DFT results

With r²SCAN+D3(BJ)-ATM, we obtain for ordered Hf<sub>2.5</sub>Ti<sub>0.5</sub>In (C222, orthorhombic) (remark: doubtful: the average over energy may be far from the value at the Fermi level itself, and can even change the other way) a density of states N(E) averaged over approximately E<sub>F</sub> ± 0.4 eV of 0.805 states/eV per atom.